We ran hybrid DFT (HSE06) on Ba2Si3O8 in P21 (+1.5% biaxial strain in the (001) plane, other dimensions held) and found that its theoretical smallest direct gap is 6.170 eV.
When Al2TeO6 in P-31m (-3% biaxial strain in the (11-20) plane) is calculated with HSE03, the theoretical smallest direct gap is 3.924 eV.
When C10H9N3 in P-1 (at 0.5 GPa) is calculated with HSE06+D3, the theoretical smallest direct gap is 3.621 eV and the hole mass (harmonic mean over directions) is 3.154 m_e.
When unstrained NbS3 (type II, P21/m) is measured, the band gap is 0.38 eV (Peierls gap 2Δ of the charge-density-wave state). When NbS3-I in P-1 (+0.8% biaxial strain in the (001) plane) is calculated with HSE06+D3, the theoretical smallest direct gap is 1.450 eV, the energy relative to the unstrained cell is 1.153 meV/atom and the mean in-plane stress, positive in tension is 1.392 GPa.